[GFN1-xTB (tight binding)] Nb6W [C2/m]: softest optical mode frequency at q = 0 (negative if unstable) = 88.24 cm-1
[DFT-HSE06] HfTi₄C₄ [#87]: softest optical mode frequency at q = 0 (negative if unstable) = 152.5 cm-1
[SevenNet-0 (machine-learned potential)] NbVW [P-3m1], +3.6% shear strain between [0001] and [1-100]: softest optical mode frequency at q = 0 (negative if unstable) = 75.27 cm-1
[DFT-HSE06] K2CrOCl5 [Cm]: softest optical mode frequency at q = 0 (negative if unstable) = -30.55 cm-1
[DFT-PBEsol] Co₂Ca₂BSi [#71]: softest optical mode frequency at q = 0 (negative if unstable) = 89.95 cm-1
[DFT-HSE06] AuTi₂ [#139]: softest optical mode frequency at q = 0 (negative if unstable) = 121.5 cm-1
[rVV10] Sn₂SSe₂Te [#156]: softest optical mode frequency at q = 0 (negative if unstable) = 24.97 cm-1
[vdW-DF2] TiCu2Al [Fm-3m], +1.5% uniaxial strain along [110]: softest optical mode frequency at q = 0 (negative if unstable) = 128.7 cm-1